Within SevenNet-0 (machine-learned potential), Cs2AuP [No. 63] (remark: doubtful: it relaxed to a cell whose proportions differ from the given one's by over 8%) is found to have a K0 of 14 GPa.